GaIn$_4$P$_2$Sb$_3$ (space group Cm); DFT (LDA); V/N 29 A^3/atom
Nb$_2$Ta$_4$N$_3$ (space group C2/m); DFT-PBEsol (remark: doubtful: it includes the strain energy of another functional's geometry); enthalpy of formation -1.1 eV per atom